PdAl5 [I4/mcm], neutral Pd-site vacancy, 48-atom supercell
functional: DFT (r2SCAN)
D(E) averaged from about 0.4 eV below to about 0.4 eV above EF: 0.280 states/eV per atom

Mg2Ga [P31c], In replacing Ga (site 1 of 2), site fraction 1/18
functional: hybrid DFT (HSE06)
D(E) averaged from about 0.4 eV below to about 0.4 eV above EF: 0.285 states/eV per atom

Nb5MoSi2 [P-4m2]
functional: DFT-PBEsol
D(E) averaged from about 0.4 eV below to about 0.4 eV above EF: 0.914 states/eV per atom

Ti2WGe2 [P4/mbm], neutral interstitial N, 30-atom supercell
functional: hybrid DFT (HSE06)
D(E) averaged from about 0.4 eV below to about 0.4 eV above EF: 0.394 states/eV per atom

Hf2Sb [Fmmm]
functional: SG4
D(E) averaged from about 0.4 eV below to about 0.4 eV above EF: 0.649 states/eV per atom

SrCa3Rh [P-1]
functional: BEEF-vdW
D(E) averaged from about 0.4 eV below to about 0.4 eV above EF: 0.720 states/eV per atom

alpha-ditantalum carbide [P-3m1], Cu replacing Ta, site fraction 1/18
functional: DFT (r2SCAN)
D(E) averaged from about 0.4 eV below to about 0.4 eV above EF: 0.283 states/eV per atom

FeAl5 [I4/mcm], In replacing Al (2-fold site), site fraction 1/40
functional: HISS
D(E) averaged from about 0.4 eV below to about 0.4 eV above EF: 0.354 states/eV per atom